* electron-impact ion-pair formation from gas-phase SiOCl giving SiCl⁺ and O⁻: ωB97M-V//ωB97X-D3(BJ) (remark: not checked against measurements) thermochemical reaction threshold ΔE(0 K) 11.20 eV
* a-Al$_{2}$O$_{3}$ with F coverage of 7.2 nm⁻², surface Al atom (bonded to F and 3 O, and to N of the adsorbate; 1.5 Å below the adsorbate-free surface's top heavy atom) beside intact adsorbed SiH3(NiPr2), areal coverage of 0.90 per square nanometer: r2SCAN ΔSCF on r2SCAN+rVV10 geometries (remark: its lab check passed, but had no case like this; one small patch, and a learned potential made the glass; the surface is metastable, as it has a lower form; a bond of the surface opens) Al 2p3/2 binding energy shift relative to the substrate peak 0.72 eV, Al 2p3/2 CLS in the initial-state approximation, relative to the substrate peak 0.82 eV, Al 2p3/2 core-level shift from the substrate line (final-state part only) -0.10 eV
* In-Zn-O in the amorphous phase (In:Zn at. ratio 1:1), In atom (bonded to 5 O at 2.11 to 2.24 Å), quenched structure 4, no defects: HSE06 on r2SCAN geometries (remark: such values missed their lab check, which had only other elements; a learned potential made the glass) ¹¹⁵In quadrupole coupling C_Q (eQV_zz/h) 187 MHz
* aqueous reaction Si(NH$_{2}$)$_{3}$-NHSiH$_{3}$ + HF + HCl (Si–N cleavage, silicon nitride cluster model), microsolvated by 3 additional H2O, c(preassociated etchant) = 1 mol/L, associative path: ωB97M-V/SMD//B3LYP-D4 (remark: this method missed its lab check; the change with temperature is unreliable; probably overstates the barrier, as another protonated group would leave first; ωB97M-V's Si-N barriers are far below those from measured etch rates) Gibbs free energy barrier at 80 °C (largest rise from the reactants or any preceding minimum) 56.0 kJ/mol, common logarithm of the transition-state theory (TST) rate per bond per second with 1 molar pre-associated etchant at 80 °C 4.6